{"compound": "ZrAl", "space_group": "Cmcm, No. 63", "system": "carbon–vacancy defect pair (C_{i}–Va_{Al}), in a hole beside the vacant site", "method": "DFT (PBEsol)", "remark": "not checked against measurements", "formation energy relative to that of off-center C on Al's site [eV]": 0.01, "E_f − E_f,min for C sites, Zr-rich limit bounded by zero native defect formation energy [eV]": 1.59, "E_f − E_f,min for C sites, Al-rich limit bounded by zero native defect formation energy [eV]": 2.73, "formation energy relative to the most stable C site, at the midpoint of the chemical potential range [eV]": 2.16}